DFT results

Formula, System, Theory, Remark, Bader charge of the reacting Si atom at the transition state [e], Bader charge of the reacting O atom at the transition state [e], Bader charge of the reacting F atom at the transition state [e], Bader charge of the reacting N atom at the transition state [e]
amorphous SiO2 with 1.4 free OH per nm², "etch step (*O)3SiF + HF(g) + NH3(g) → (*O)2SiF2 + *OH + NH3(g) (HF breaking the Si-O back bond, with NH3 as the proton's relay), at the Si that starts bonded to F at 1.58, O at 1.63, O at 1.63 and O at 1.65 Å, whose 1.65 Å bond breaks, 1.45 nm² cell", r2SCAN+rVV10, "one patch of a glass that a learned potential made; one site of one small amorphous model; the saddle covers only a later part of the step; the surface is metastable, as it has a lower form; charges from the smooth valence density", 3.25, -1.52, -0.86, -1.34